DFT results

gaseous NbFCl3, name: trichlorofluoroniobium by r2SCAN-D4//ωB97X-D3(BJ) (remark: not checked against measurements) -> ionization energy without geometry relaxation 7.91 eV, first adiabatic ionization energy 7.68 eV, EA_vert 1.65 eV, EA_ad 2.14 eV, VDE (anion) 2.54 eV
magnesium-doped ZrO$_2$ in the polar Pca2_1 phase, Mg on 9.38% of cation sites with compensating V_O on 4.69% of O sites, zero external stress, random alloy modelled by one Zr$_{29}$Mg$_3$O$_{61}$ SQS by r2SCAN+rVV10 (remark: a more distorted form of the stress-free polar phase is lower) -> effective coordination number of Mg 5.2, mean bond length at Mg sites 2.081 angstrom, effective coordination number of Zr 6.5, mean bond length at Zr sites 2.136 angstrom, effective coordination number of O 3.4, mean bond length at O sites 2.133 angstrom
gas-phase reaction Hf(vinyl)Cl3 → HfHCl3 + C2H2 by r2SCAN-D4//PBE0-D3(BJ) (remark: not checked against measurements; the saddle lies below the separated products) -> ΔH‡ (298 K), one step 178.1 kJ/mol
bare α-Al$_2$O$_3$(0001) slab, ordered monolayer of the carboxylic acid C12H22O2 (R-COOH → RCOO* + H*, R = undec-10-enyl, H* on a surface anion), molecules packed at 3.41 per nm², 2 to a cell by rev-vdW-DF2 (remark: not checked against measurements) -> per-molecule reaction energy ΔE$_r$ (from the uncoated surface and gaseous reactant, ΔE$_r$ < 0 favorable) -3.08 eV, energy change per unit area on reaction of the gas with the uncoated surface (negative if energy is released) -10.5 eV/nm²
amorphous InGaZnO4, O atom (bonded to 1 In and 2 Ga at 1.84 to 2.21 Å), defect-free, quenched sample 8 by HSE06 on r2SCAN geometries (remark: such values missed their lab check; a learned potential made the glass) -> ¹⁷O C_Q 6.49 MHz
the transition state of the gas-phase silylation MoO2Cl2 + SiHCl3 → MoO2(SiCl3)Cl + HCl, singlet path by ωB97X-D3(BJ) -> distance between the Mo and Cl atoms of the bond being broken 2.55 angstrom, MBO(Mo–Cl) for the breaking bond 0.55, distance between the H and Si atoms of the bond being broken 1.92 angstrom, MBO(H–Si) for the breaking bond 0.18, bond-forming Mo···Si distance 2.70 angstrom, MBO of the forming Mo–Si bond 0.64
gaseous RuF3(NH2), name: amidotrifluororuthenium by binary-encounter-Bethe (BEB) theory on Hartree-Fock orbitals with an ωB97M-V threshold (remark: not checked against measurements; its ionization threshold is unsure; Hartree-Fock's electronic state may differ from DFT's; a ground state's spin is unsure) -> Maxwellian electron-impact ionization rate coefficient at T$_e$ = 2 eV 4.6e-17 m³/s, Maxwellian electron-impact ionization rate coefficient at T$_e$ = 3 eV 5.6e-16 m³/s, Maxwellian electron-impact ionization rate coefficient at T$_e$ = 5 eV 5.4e-15 m³/s, Maxwellian electron-impact ionization rate coefficient at T$_e$ = 10 eV 4e-14 m³/s
BuSH adsorbed on bare TiN(100), undissociated, 0.86 molecules/nm² by r2SCAN+rVV10 -> deformation energy of the surface 0.06 eV, adsorbate distortion energy 0.05 eV, adsorbate-surface interaction energy E$_{int}$ at the adsorbed geometry -1.16 eV, non-local van der Waals contribution to the adsorption energy -0.48 eV
freestanding HfO$_2$ membrane with (110) faces and 4 cation layers, derived from the centrosymmetric Pbcn polymorph, Miller indices referred to a 4.9 × 5.7 × 5.2 Å cell, 3 H$_2$O adsorbed per 39 Å² surface cell on each side by one-shot HSE06 on r2SCAN+rVV10 orbitals and geometries (remark: not checked against measurements; some molecules are loosely bound and turn easily; sensitive to the arrangement of H) -> change in ionization potential relative to the bare film (from the bulk VBM, averaged over both surfaces) 0.38 eV
adsorbate-free Mo (110) facet, C atom (bonded to 3 H and C; one of 2 alike) of intact adsorbed SiMe3(NEt2), adsorption density 0.89 nm⁻² by RPBE ΔSCF on r2SCAN+rVV10 geometries (remark: its lab check passed, but had no case like this; the hole is probably overscreened in this small cell; a charge-transfer final state, so the main line may lie higher) -> Fermi-referenced C 1s XPS binding energy calibrated to a single measured peak 285.55 eV
reaction TiBr$_4$(g) + 3/2 Si$_2$H$_6$(g) → TiSi(s) + 2 SiBr$_2$(g) + 9/2 H$_2$(g), per TiBr$_4$ consumed by ωB97M(2) with measured sublimation enthalpies and rev-vdW-DF2's formation energy of the solid (remark: the same calculation in ωB97M-V missed its lab check) -> reaction enthalpy ΔH at T = 298 K 2.25 eV
amorphous ZrO$_2$ sandwiched between TiN(001) electrodes with 5.2 additional O atoms/nm², Zr atom (bonded to 7 O at 2.06 to 2.34 Å and 1 N at 2.64 Å; 2.5 Å into the amorphous ZrO2 from the electrode's outer plane) in a stack by LAK ΔSCF on r2SCAN geometries (remark: atoms' shifts narrowly missed their lab check; one small model of the interface; the oxide's binding energies are probably too high) -> E$_B$^F(Zr 3d, solid) − E$_B$^V(Zr 3d, ZrF$_4$ gas) -9.10 eV
an O vacancy near the interface of amorphous HfO2 on amorphous In2O3, 2.0 Å into the amorphous HfO2 from interface 1 by TASK (remark: one site in one model; shallow levels aren't counted; a lower structure may be missing) -> equilibrium charge state over the entire bandgap of amorphous In$_2$O$_3$ 2 e
cubic AsGa, Si$_{As}$-Si$_{Ga}$ associate, trigonal C_3v center, charge q = 0 by r2SCAN -> length of the defect's Si-Si bond from a single-k-point calculation in a supercell of 64 sites 2.348 angstrom, total spin magnetic moment 0 Bohr magnetons
diamond cubic Si (Fd-3m), Sn$_{Si}$-H$_{i}$ associate, overall spin moment 1 μB when the defect charge is 0, 0 μB when it is -1 by r2SCAN (remark: one charge is never the lowest (negative U); such energies were too low in their lab check) -> vertical luminescence energy for conduction-band electron capture, initial defect charge 0 0.31 eV, vertical optical ionization energy, electron to the conduction band, initial charge state -1 0.48 eV, vertical emission energy for radiative hole capture at charge state -1 0.29 eV, E$_{opt}$ (vertical), hole photoionization to the valence band from charge 0 0.47 eV
V2Al5Ge5 (Cmcm), r2SCAN structure, axes a < c < b by r2SCAN + Boltzmann transport with a constant mean free path (remark: not checked against measurements) -> [ρ(B) − ρ(0)]/ρ(0) (orbital, B ⊥ J, mean of three axes, Bλ = 100 T nm) 2.3 %, [ρ(B) − ρ(0)]/ρ(0) (orbital, B ⊥ J, mean of three axes, Bλ = 1000 T nm) 57 %, orbital Δρ/ρ (B ∥ I, three-axis average, Bℓ = 100 T nm) 0.70 %, orbital Δρ/ρ (B ∥ I, three-axis average, Bℓ = 1000 T nm) 12 %